Calculated properties

r2SCAN+rVV10 gives triclinic S1 Se3 Sn2 (P$\bar{1}$) a stiffness matrix element C$_{24}$ of -0.2 GPa, a stiffness matrix element C$_{25}$ of 8.1 GPa, a stiffness matrix element C$_{26}$ of 0.4 GPa, a stiffness matrix element C$_{34}$ of -0.1 GPa, a stiffness matrix element C$_{35}$ of 23.3 GPa and a stiffness matrix element C$_{36}$ of 0.3 GPa.

HSE06 predicts that orthorhombic Cl12 Re1 Se2 (Fdd2) has a calculated E$_g$ of 2.57 eV.

r2SCAN gives orthorhombic As1 Se1 Tb1 (Pnma) a zz component of the As electric-field-gradient tensor in its principal axis system of -32.0 ×10²¹ V/m², an electric field gradient asymmetry η at the arsenic nucleus of 0.21, an unsigned quadrupole coupling constant (QCC) of As of 240 MHz, a highest pure quadrupole resonance frequency of arsenic of 121 MHz, a zz component of the Se electric-field-gradient tensor in its principal axis system of -4.07 ×10²¹ V/m² and an electric field gradient asymmetry η at the selenium nucleus of 0.34.

r2SCAN+rVV10 shifted to the HSE06 gap predicts that triclinic C$_{12}$H$_{10}$N$_2$S$_2$Sn (P$\bar{1}$) has a principal refractive index at 589 nm (47° from a) of 1.92, a refractive index at 589 nm in a direction 51° from the b axis of 2.04 and a n(589 nm) at 9° from c of 2.29.

r2SCAN gives YMgPt4Si2 (Amm2) a stiffness matrix element C$_{11}$ of 348 GPa, a stiffness matrix element C$_{12}$ of 130 GPa, a stiffness matrix element C$_{13}$ of 87.1 GPa, a stiffness matrix element C$_{22}$ of 192 GPa, a stiffness matrix element C$_{23}$ of 136 GPa and a stiffness matrix element C$_{33}$ of 212 GPa.

r2SCAN+rVV10 predicts that monoclinic Al1 Br6 Ir1 (C2) has a density of states effective mass of holes of 2.7 m0, a N$_v$ at room temperature of 1.1e+20 cm^-3 and an energy offset between the first and second valence bands of 0.20 eV.

r2SCAN predicts that Ti6P2O (C2/m) has a reflectance at 450 nm of 51 %, a reflectance at 550 nm of 57 %, a reflectance at 633 nm of 56 % and a reflectance at 650 nm of 56 %.

r2SCAN predicts that Y2PdSe (Cmcm) has a V/N of 23.4 Å³ per atom.

r2SCAN+rVV10 predicts that triclinic C$_{12}$H$_{12}$CdI$_2$N$_6$ (P$\bar{1}$) has a formation energy per atom of -0.02 eV per atom.

r2SCAN gives trigonal F6 Pt1 Zn1 (P$\bar{3}$1c) an E above hull of 5 meV/atom, an E$_{coh}$ per atom of 3.50 eV per atom, a ρ of 6.41 g/cm^3 and a ΔE$_f$ with SOC of -1.971 eV per atom. In the lab, F6 Pt1 Zn1 (LiSbF6 type, R-3) shows a density of 6.31 g/cm³ (powder).

r2SCAN+rVV10 gives monoclinic Cu1 La2 Te4 (P2$_1$) a V/N of 30.2 Å³ per atom.

r2SCAN gives BaSnTeO6 (P312) a DOS effective mass m$_d$* of the conduction band of 0.47 m0, a CB effective density of states at room temperature of 8.1e+18 cm^-3, an energy separation between the two lowest conduction bands of 2.86 eV, a hole eff. mass of 5.5 m0, a density of states effective mass of holes of 18 m0 and a N$_v$ at room temperature of 1.9e+21 cm^-3.

r2SCAN gives rhombohedral H3 Lu1 O3 (R$\bar{3}$) an energy offset between the first and second valence bands of 0.00 eV.

r2SCAN gives Li3YbSb2 (P-3m1) a V/N of 21.4 Å³ per atom.

r2SCAN+rVV10 gives triclinic B1 Br2 C9 Cl5 F2 N2 (P$\bar{1}$) a ⟨q$_{Bader}$⟩(B) of 2.44 e, a ⟨q$_{Bader}$⟩(C) of 0.31 e, a ⟨q$_{Bader}$⟩(N) of -1.47 e, a ⟨q$_{Bader}$⟩(Br) of 0.07 e, a ⟨q$_{Bader}$⟩(Cl) of -0.14 e and a ⟨q$_{Bader}$⟩(F) of -0.86 e.

r2SCAN predicts that monoclinic C3 Cr2 Tm2 (C2/m) has a stiffness matrix element C$_{11}$ of 273 GPa, a stiffness matrix element C$_{12}$ of 95.5 GPa, a stiffness matrix element C$_{13}$ of 109 GPa, a stiffness matrix element C$_{22}$ of 276 GPa, a stiffness matrix element C$_{23}$ of 104 GPa and a stiffness matrix element C$_{33}$ of 305 GPa.

r2SCAN + SOC predicts that LaV2Ge2 (I4/mmm) has an orbital moment of V for c-axis magnetisation of -0.035 μB and a m$_{orb}$(V) for M ∥ a of -0.034 μB.

r2SCAN predicts that La4Ag3Si (P4/mmm) has a magnetization of 0.023 T and a spin polarization at the Fermi level of 21 %.

r2SCAN gives trigonal Cu1 F6 Li1 Ra1 (P312) a formation energy per atom of -2.85 eV per atom.

r2SCAN predicts that monoclinic C3 Cr2 Y2 (C2/m) has a stiffness matrix element C$_{44}$ of 56.9 GPa, a stiffness matrix element C$_{55}$ of 92.2 GPa, a stiffness matrix element C$_{66}$ of 96.7 GPa, a stiffness matrix element C$_{15}$ of -33.6 GPa, a stiffness matrix element C$_{25}$ of 12.0 GPa and a stiffness matrix element C$_{35}$ of 27.0 GPa.

r2SCAN gives rhombohedral Co15 Ga2 Nd2 (R$\bar{3}$m) a net magnetisation without the 4f contribution of 23.85 μB per formula unit, a magnetization excluding 4f moments of 1.11 T and a Fermi-level spin polarization in percent (4f moments excluded) of -51.

HSE06 predicts that monoclinic Ag2 Cs1 Hf1 Rb1 Se4 (P2) has a calculated minimum direct band gap of 3.13 eV, a calculated energy gap including spin-orbit interaction of 2.66 eV and a calculated E$_g$^dir (with SOC) of 3.11 eV.

r2SCAN gives tetragonal Ca1 Sc1 Sn6 (P4/mmm) a stiffness matrix element C$_{11}$ of 74.0 GPa, a stiffness matrix element C$_{12}$ of 48.1 GPa, a stiffness matrix element C$_{13}$ of 46.5 GPa, a stiffness matrix element C$_{33}$ of 80.1 GPa, a stiffness matrix element C$_{44}$ of 30.9 GPa and a stiffness matrix element C$_{66}$ of 23.3 GPa.

r2SCAN gives cubic Al1 Co1 Mn1 Rh1 (F$\bar{4}$3m) a L* (CIELAB colour) of 79, a CIELAB red-green coordinate a* of -1, a b* value of 3 and a CIELAB chroma of 3.

r2SCAN predicts that orthorhombic Ga2 Hf1 Ir1 (Cmcm) has a formation energy per atom of -0.70 eV per atom.

r2SCAN gives tetragonal Al1 La2 Ni3 Sn4 (P$\bar{4}$m2) a reflectance at 450 nm of 46 %, a reflectance at 550 nm of 46 %, a reflectance at 633 nm of 48 % and a reflectance at 650 nm of 49 %.

r2SCAN predicts that tetragonal P1 Se4 Y5 (I4/mmm) has an ε$_2$ at 0.5 eV excluding the intraband (Drude) term of 27, an ε$_2$ at 0.75 eV excluding the intraband (Drude) term of 10, an ε$_2$ at 1 eV excluding the intraband (Drude) term of 4.6, an ε$_2$ at 1.25 eV excluding the intraband (Drude) term of 8.8, an ε$_2$ at 1.5 eV excluding the intraband (Drude) term of 8.5 and an ε$_2$ at 2 eV excluding the intraband (Drude) term of 3.2.

r2SCAN predicts that cubic Al1 Y2 Zn1 (Fm$\bar{3}$m) has a V/N of 23.1 Å³ per atom.

r2SCAN gives monoclinic Ca2 Ir2 Sn3 Zn1 (Cm) an ε$_2$ at 3 eV excluding the intraband (Drude) term of 11 and an ε$_2$ at 5 eV excluding the intraband (Drude) term of 7.3.

r2SCAN+rVV10 gives triclinic C$_{16}$H$_{20}$N$_2$O$_2$ (P1) a ⟨q$_{Bader}$⟩(C) of 0.26 e, a ⟨q$_{Bader}$⟩(H) of 0.04 e, a ⟨q$_{Bader}$⟩(O) of -1.24 e and a ⟨q$_{Bader}$⟩(N) of -1.29 e.

r2SCAN+rVV10 gives orthorhombic Au2 Ca1 Ge1 S4 (I222) an in-plane electron mass of 0.25 m0, a DOS effective mass m$_d$* of the conduction band of 0.33 m0, a CB effective density of states at room temperature of 4.7e+18 cm^-3, an energy separation between the two lowest conduction bands of 1.40 eV, a hole eff. mass of 0.55 m0 and an in-plane hole effective mass of 0.60 m0.

r2SCAN+rVV10 predicts that monoclinic C$_{13}$H$_{14}$ClN (P2$_1$) has an energy offset between the first and second valence bands of 0.06 eV.